SG4 gives substitutional Zn on the Al site (3-fold site) in Al3YC3 (P63/mmc) (site fraction 1/24) a computed energy separation between the highest filled and lowest empty states of 0.000 eV.
DFT-LDA gives substitutional Ir on the Ca site in scheelite-type calcium molybdenum oxide (I41/a) (site fraction 1/8) a total spin magnetic moment of the cell of 3 μ_B and a highest spin magnetic moment among all atomic sites of 2.205 μ_B.